When TiMg₃C in P4/mmm is calculated with DFT-r2SCAN, the magnetic moment is 0.00 μB/atom.
When AuAgBr₄ in P-42c is calculated with r2SCAN+rVV10, the magnetic moment is 0.00 μB/atom.
When UPtZnO₆ in P312 is calculated with DFT-HSE06, the magnetic moment is 0.00 μB/atom.
We ran DFT-HSE06 on Ga₂CuSi₂As₅ in P1 and found that its magnetic moment is 0.00 μB/atom.
We ran r2SCAN+rVV10 on CsZnSb in P63/mmc and found that its magnetic moment is 0.00 μB/atom.
We ran r2SCAN+rVV10 on Ti2Cu in I4/mcm and found that its magnetic moment is 0.00 μB/atom.
When SnAs₂Se₄ in R-3m is calculated with r2SCAN+rVV10, the magnetic moment is 0.00 μB/atom.
When TiLi₂Na₂S₄ in I-42m is calculated with r2SCAN+rVV10, the magnetic moment is 0.00 μB/atom.